| Crystal | Symmetry | Method | Calculated energy gap [eV] |
|---|---|---|---|
| SnGeO4 | I-4m2 | DFT-HSE06 | 3.16 |